revPBE predicts that 1T-vanadium diselenide (remark: without LO-TO splitting) has a maximum zone-center phonon frequency (no LO-TO splitting) of 327 cm⁻¹.
Experimentally, YMg (Pm-3m) has a shear modulus of 26.8 GPa (Voigt average from measured stiffnesses), a C11 of 53.3 GPa and a C12 of 36.4 GPa. r2SCAN+D4 predicts that B2 YMg (Pm-3m, no. 221) has a rigidity modulus μ of the isotropic aggregate of 25.8 GPa, an effective isotropic Young modulus Y of 64.9 GPa, an isotropic Poisson's ratio of 0.258, an elastic tensor component C11 of 59.8 GPa, an elastic tensor component C12 of 37.2 GPa and an elastic tensor component C13 of 37.2 GPa.